Computed values

| Crystal | Symmetry | Case | Method | Remark | Result |
|---|---|---|---|---|---|
| MnPt7 | I4/mmm | Mg_Mn center, on 1 of 4 sublattice sites | GGA-PBEsol | doubtful | net spin moment of the cell 5.152 μB |
| galena (PbS) | - | Sb_S center, Sb doping level: 12.5% | DFT-LDA | doubtful | net spin moment of the cell 0.000 μB; largest spin moment on one atom 0.000 μB |
| KLa2TaO6 | R3 | Mo_Ta center, on 1 of 4 sublattice sites | GGA-PBEsol | - | net spin moment of the cell 1 μB; largest spin moment on one atom 0.491 μB |
| VMn3Se6 | R3 | Co_Mn center (site 2 of 3), on 1 of 9 sublattice sites | HSE03 | not the ground state | net spin moment of the cell 38.11 μB; largest spin moment on one atom 4.041 μB |
| Rb2CdNiF6 | Fm-3m | neutral Va_Ni center, periodic cell with 40 atoms | r²SCAN | not the ground state | net spin moment of the cell 4.001 μB; largest spin moment on one atom 1.284 μB |
| MnHfAs2O8 | I-4m2 | neutral Mn-on-As antisite (site 2 of 2), 36-atom cell | GGA-PBEsol | not the ground state | net spin moment of the cell 17 μB; largest spin moment on one atom 4.297 μB |
| CaWO4 | I4_1/amd | N_O center, on 1 of 24 sublattice sites | GGA-PBEsol | - | net spin moment of the cell 1 μB |
| cubic BaZrO3 | - | Co_Zr center, on 1 of 8 sublattice sites | GGA-PBEsol | doubtful | net spin moment of the cell 1 μB; largest spin moment on one atom 0.751 μB |
| Ba4Ta2O9 | P63/m | Sc substituting for Ta, 1 in 4 | r²SCAN+rVV10 | - | net spin moment of the cell 2 μB; largest spin moment on one atom 0.411 μB |
| MoCuAl2 | P4/mmm | In_Al center, In doping level: 6.25% | DFT-LDA | doubtful | net spin moment of the cell 0.001 μB |
| InAsS4 | I-4 | Ru substituting for As, 1 in 5 | rSCAN | - | net spin moment of the cell 1 μB; largest spin moment on one atom 0.495 μB |
| CuC4N2H4Cl2 | - | Hg_Cu center in a sheet, on 1 of 4 sublattice sites | DFT-LDA | - | net spin moment of the cell 2.999 μB; largest spin moment on one atom 0.504 μB |
| Rb2GeClBr3 | Immm | neutral Va_Br center (6-fold site), periodic cell with 35 atoms | SOGGA | - | net spin moment of the cell 0.999 μB; largest spin moment on one atom 0.130 μB |
| beta-Ge3N4 | P63/m | Au substituting for Ge, 1 in 18 | MS0 | - | net spin moment of the cell 1 μB; largest spin moment on one atom 0.318 μB |
| SiO2 | I-42d | Mg_Si center, on 1 of 16 sublattice sites | GGA-PBEsol | - | net spin moment of the cell 2 μB; largest spin moment on one atom 0.324 μB |
| Zn6AgTi7O21 | R3 | distant pair | GGA-PBEsol | - | net spin moment of the cell 2 μB; largest spin moment on one atom 0.665 μB; interaction energy of the pair (negative for attraction) -0.163 eV |